Simulation summary

Q: What does revTPSS give for Cr$_{3}$Li$_{2}$O$_{8}$Te (space group R$\bar{3}$m, #166)?
A: The largest single-site spin moment (m$_{max}$) is 2.708 μB.

Q: What does PET-OMat-S (machine-learned potential) give for PtIn2 (space group Fm-3m)?
A: The polycrystalline P-wave velocity is 3.344 km s⁻¹, the polycrystalline transverse sound velocity is 1.471 km s⁻¹ and the θ$_{D}$^el is 175.0 K.

Task: estimate the rVV10 result for AsBaNi$_{2}$P (space group P4mm, #99) (magnetic moments reversed on every other (001) plane).
Answer: calculated energy gap 0.00 eV

Q: What does GW (G0W0@PBEsol) give for O$_{6}$STe (space group R$\bar{3}$, #148) (at a pressure of 4.5 GPa)?
A: The calculated lowest direct bandgap is 3.110 eV.

Q: What does DFT-PBE give for Ag2InN2I (space group I-4m2) (+1% biaxial strain in the (001) plane)?
A: The N(E) within ~0.2 eV of E$_{F}$ is 0.340 states/eV per atom.

Task: estimate the DFT-PBE result for CuLaPb (space group P6$_{3}$/mmc, #194).
Answer: V/N 26.5 Å³ per atom

Q: What does PBE+D3(BJ) give for ordered InOBr$_{0.5}$I$_{0.5}$ (space group P4mm, #99) (in the unit cell of Bi$_{2}$O$_{2}$BrI)?
A: The mean nearest-neighbour (NN) spacing is 2.585 Å and the average distance from the In site to its 4 nearest neighbors is 2.218 Å.

Q: What does PET-OMat-S (machine-learned potential) give for SbGaAsN (space group I212121)?
A: The heat of formation is 0.14 eV per atom.

Q: What does DFT (LDA) give for NiCuIn (space group P3m1)?
A: The N(E) within ~0.2 eV of E$_{F}$ is 0.500 states/eV per atom and the average band velocity magnitude at E$_{F}$ is 5.918 10⁵ m/s.

Q: What does revPBE give for InAlPAs (space group R3m)?
A: The calculated lowest direct bandgap is 1.021 eV.

Q: What does DFT-PBEsol give for CdMnS$_{3}$Zn (space group Imm2, #44) ((001) in-plane biaxial strain of -0.75%)?
A: The V/N is 21.0 Å³ per atom.

Task: estimate the DFT (LDA) result for RbCaBr2I (space group Pmma) (-1.2% uniaxial strain along [001]).
Answer: electron effective mass m* 0.33 mₑ

Task: estimate the DFT-PBE result for CdS$_{4}$Sc$_{2}$ (space group I$\bar{4}$, #82).
Answer: hole eff. mass (directional harmonic avg.) 2.466 mₑ, G$_{Hill}$ 9.23 GPa, Hill Young's modulus E$_{H}$ 24.45 GPa, stiffness matrix element C11 28.78 GPa and stiffness matrix element C12 19.41 GPa

Q: What does DFT-PBE give for Ag2CuSn (space group Pmn21)?
A: The N(E) within ~0.2 eV of E$_{F}$ is 0.272 states/eV per atom.

Task: estimate the DFT-r2SCAN result for HgMnSi (space group F-43m) (remark: not the ground state).
Answer: net magnetization 1.58 μB/atom

Task: estimate the DFT-HSE06 result for W3ReS5Se3 (space group P3m1, No. 156).
Answer: largest single-site spin moment (m$_{max}$) 0.538 μB